Computed values

| Crystal | Symmetry | System | Theory | Remark | E_rel (reference: R-3 ordering, 25% unlike pairs) [meV/atom] |
|---|---|---|---|---|---|
| rhombohedral CdSnO3 (cadmium metastannate) | R3c, rhombohedral | R3 ordered phase, 100% dissimilar pairs | HSE06 | doubtful: it includes the strain energy of another functional's geometry | 25.36 |